Task: estimate the r2SCAN+rVV10 result for Tl2CdBr8 [C2/m].
Answer: computed direct gap Eg,dir with spin-orbit coupling included 1.46 eV

Q: What does r²SCAN give for the 193Ir Mössbauer parameters of Ni₄Ir₃ intermetallic [I4/mmm]?
A: The site-averaged isomer shift δIS (rel. to Ir metal) is 0.46 mm/s.